Simulation summary

C (Fd-3m), interstitial Cu, electrically neutral, paramagnetic with 1 unpaired e⁻ by DFT (PBEsol) (remark: rough, as its electronic state depends on the k-points; the force constants are rough) -> minimum principal value of the onsite force-constant tensor Φii of the copper atom 7.8 eV/Å², on-site force constant of Cu along the intermediate principal axis 36.4 eV/Å², largest eigenvalue of the on-site force-constant matrix of Cu 70.5 eV/Å²